DFT results

With r²SCAN on r²SCAN+rVV10 geometries, we obtain for intact adsorbed H2O2 on clean monoclinic ZrO2(-111) slab (0.75 nm⁻² coverage) (remark: at best metastable, as a reacted form is lower) an adsorbate-induced vacuum level shift relative to the adsorbate-free surface of 0.28 eV.

With DFT (LDA), we obtain for Ce-doped polar orthorhombic Hf0.5Zr0.5O2 (Pca2₁) with Ce on 12.5% of cation sites ((001) film, -2% biaxial strain, Hf14Zr14Ce4O64 SQS cell, homogeneous polarization switching via Pbcm with O crossing the cation planes) (remark: not checked against measurements) a ΔE between final and initial polarization states, E_final − E_initial, with dopants kept on their original sites of 0.1 meV per formula unit and a spontaneous polarization P_s (half the switched charge along c) of 72.7 μC/cm².

Calculations on an O atom (of a hydroxyl; neighbours Zn at 1.97 Å (which has 4 O), Zn at 2.07 Å (4 O), Zn at 2.08 Å (4 O); H at 0.973 Å; 0.97 Å from the defect) at interstitial H (charge +1; as a hydroxyl; nearest metals Zn at 2.5 Å, Zn at 2.5 Å, Zn at 2.5 Å, Zn at 2.8 Å and Zn at 2.8 Å) in non-crystalline Ga-Zn oxide of metal composition Ga:Zn = 1:2 with LAK ΔSCF on r²SCAN geometries (remark: a learned potential made the glass; without the cell's charged background, about 0.2 eV higher per unit of positive charge) yield a ΔBE(O 1s) relative to the O mean in the defect-free film of 2.43 eV.

Calculations on a C atom (bonded to O and 2 C, and to O of the surface) of intact adsorbed hexafluoroacetylacetone (enol) on bare anatase-phase TiO2 (101) substrate (0.86 nm⁻² coverage) with HSE06 ΔSCF on r²SCAN+rVV10 geometries (remark: its lab check passed, but had no case like this; at best metastable, as a reacted form is lower) yield a C 1s BE (vs. E_vac of the adsorbate-free surface, one-point calibration to experiment) of 294.19 eV.

Calculations on a surface O atom (bonded to Zn, and to Ti of the adsorbate; accepting an H bond from O; 0.1 Å below the adsorbate-free surface's top heavy atom) beside the adsorbed product of the step O-H* + TiCl4 → O-TiCl3* + HCl on hydroxylated wurtzite ZnO(10-10), with 3.0 terminal OH, 3.0 bridging OH and 3.0 H2O per nm² (coverage 0.75 per nm²) with r²SCAN ΔSCF on r²SCAN+rVV10 geometries (remark: its lab check passed, but had no case like this; the product may have lower forms) yield an O 1s BE (vs. E_vac of the adsorbate-free surface, one-point calibration to experiment) of 534.97 eV, a ΔBE(O 1s) vs. the substrate peak of 0.01 eV, a ΔBE_initial(O 1s) vs. substrate peak of -0.16 eV and a core-hole screening contribution to the O 1s BE shift relative to the substrate signal of 0.17 eV.

With r²SCAN on r²SCAN+rVV10 geometries, we obtain for one triplet O2 molecule in amorphous Ga2O3 (remark: not checked against measurements; a learned potential made the glass; the search can miss sites where the gas takes an electron or reacts) an E_sol (most stable site, vs. free gas, < 0 if bound, median of 5 cells) of 0.92 eV.

Calculations on W in an interstitial position in baddeleyite-type HfO2 (M_tot = 1 μ_B at q = +5, M_tot = 0 μ_B at q = +4) with DFT-r2SCAN (remark: the spin is unsure; an unsure charge correction; such values missed their lab check) yield a Franck–Condon energy E_FC in final charge state +5, from the ground-state geometry of initial charge state +4 of 0.78 eV, a Huang–Rhys factor S for relaxation in charge state +5 from the geometry of charge state +4 of 18, an energy of the effective phonon mode at charge +5, 1D configuration coordinate for the +5/+4 transition of 35 meV, a Franck–Condon energy E_FC in final charge state +4, from the ground-state geometry of initial charge state +5 of 0.79 eV, a Huang–Rhys factor S for relaxation in charge state +4 from the geometry of charge state +5 of 18 and an energy of the effective phonon mode at charge +4, 1D configuration coordinate for the +5/+4 transition of 35 meV.

With PBEsol + dilute-defect thermodynamics with r²SCAN vibrations, we obtain for Mo_Si–Si_i defect pair in MoSi2 (I4/mmm) (most stable configuration found) (remark: not checked against measurements; may not be converged with the cell's size) a log10 of the equilibrium defect site fraction (per lattice site) at 400 °C, on-stoichiometry of -59.6, a log10 of the equilibrium defect concentration per lattice site at 400 °C with 0.2 at.% excess Mo of -39.3 and a log10 of the equilibrium defect concentration per lattice site at 400 °C with 0.2 at.% excess Si of -74.1.